{"compound": "intermetallic Ta5Mo3", "space_group": "Im-3m, No. 229", "method": "r2SCAN", "unit-cell edge length a [angstrom]": 6.478, "theoretical density [g/cm3]": 14.57, "⟨dNN⟩ [angstrom]": 2.805}
{"compound": "Cd4ZnSTe4", "space_group": "R3m, No. 160", "system": "under biaxial strain of -1.5% in the (11-20) plane", "method": "HSE06", "unit-cell edge length a [angstrom]": 4.448, "cell length c [angstrom]": 54.29, "theoretical density [g/cm3]": 5.584, "⟨dNN⟩ [angstrom]": 2.679, "shortest Zn–neighbor distance in the first coordination shell [angstrom]": 2.641, "longest Zn–neighbour distance in the first coordination sphere [angstrom]": 2.709}